{"formula": "In₇P₃Bi₂Sb₂", "sg": "R3m, no. 160", "xc": "r2SCAN meta-GGA", "mean atomic volume [Å³/atom]": 31.8}
{"formula": "Cs4H4TeS3", "sg": "Cm", "xc": "MACE-MPA-0+D3(BJ) (machine-learned potential)", "mean atomic volume [Å³/atom]": 28.7}